Computed values

compound & symmetry & case & theory & calculated energy gap [eV] & experiment \\
\hline
GaPbS & R-3m, No. 166 & - & HSE06 & 0.00 & - \\
CaCu2Ag2 & I4/mmm, No. 139 & - & HSEsol+SOC & 0.00 & - \\
CoPtSe4 & P2/m, No. 10 & under uniaxial strain of +3% in the [010] direction & PBEsol+DMFT & 0.00 & - \\
BeTe & F-43m, No. 216 & [110]–[001] shear strain: +6.75% & MGGAC & 2.48 & unstrained BeTe (F-43m): band gap 2.8 eV (indirect) \\
ScMnAsO & P4/nmm, No. 129 & biaxially strained by +1% in the (001) plane, cell otherwise fixed & r²SCAN+rVV10 & 0.00 & - \\
In2AlGaS4 & C2, No. 5 & - & HSE06 & 1.63 & - \\
Cu2GeSSe2 & Cmc21, No. 36 & under biaxial strain of +2.4% in the (010) plane & B3LYP & 1.02 & - \\
ScPt5Al2 & I4/mmm, No. 139 & constrained to the YPt5Al2 lattice & HSE06 & 0.00 & - \\